Simulation summary

AgGaZn2 in R3m, No. 160; DFT (r2SCAN) (remark: without LO-TO splitting); highest-frequency Γ mode without LO–TO splitting 205 1/cm
S2Se4Sn2Zr in C2/m, No. 12, P = 2 GPa; rVV10 (remark: without LO-TO splitting); highest-frequency Γ mode without LO–TO splitting 287 1/cm
AlAsSiSe in P3m1, +2% uniaxial strain along [11-20], other dimensions held; rVV10 (remark: without LO-TO splitting); highest-frequency Γ mode without LO–TO splitting 472 1/cm
AgAu3Ni2 in P4/mmm, No. 123; MACE-MPA-0 (machine-learned potential) (remark: without LO-TO splitting); highest-frequency Γ mode without LO–TO splitting 184 1/cm
Cd2Te3Zn in P3m1, No. 156; DFT-PBEsol (remark: without LO-TO splitting); highest-frequency Γ mode without LO–TO splitting 188 1/cm
TlIn3H4Se4 in P1; HSE06+D3(BJ) (remark: without LO-TO splitting); highest-frequency Γ mode without LO–TO splitting 4288 1/cm
C2MoV in P63/mmc, No. 194; DFT-PBEsol (remark: without LO-TO splitting); highest-frequency Γ mode without LO–TO splitting 720 1/cm
AuC2N3 in Cmcm, No. 63, biaxially strained by -2.4% in the (001) plane; HSE06+D3 (remark: without LO-TO splitting); highest-frequency Γ mode without LO–TO splitting 2527 1/cm
In3PAsSb in P3m1; DFT (LDA) (remark: without LO-TO splitting); highest-frequency Γ mode without LO–TO splitting 308 1/cm
CaCdO4V in Cm, No. 8; PET-OMat-S (machine-learned potential) (remark: without LO-TO splitting); highest-frequency Γ mode without LO–TO splitting 669 1/cm
HfPdGe in F-43m; rSCAN (remark: without LO-TO splitting); highest-frequency Γ mode without LO–TO splitting 204 1/cm
AgHgSr2 in Amm2, No. 38; DFT (r2SCAN) (remark: without LO-TO splitting); highest-frequency Γ mode without LO–TO splitting 117 1/cm